First-principles data

Calculations on a nanosheet of HfSTe (under an in-plane biaxial strain of -1.2%) with PBEsol yield a density of states N(E) averaged over approximately E<sub>F</sub> ± 0.2 eV of 0.287 states/eV per atom, an E(ε) − E(0) of 2.426 meV atom⁻¹ and a mean in-plane stress (σ<sub>xx</sub> + σ<sub>yy</sub>)/2 (negative in compression) of -0.680 N/m. With PBE, we obtain for Ru<sub>2</sub>Ir in #71 a density of states N(E) averaged over approximately E<sub>F</sub> ± 0.2 eV of 1.006 states/eV per atom, an average v<sub>F</sub> of 5.633 10⁵ m/s, an unscreened plasma energy averaged over polarisation directions of 9.146 eV and a direction-averaged ρλ of 4.266 10⁻¹⁶ Ω m².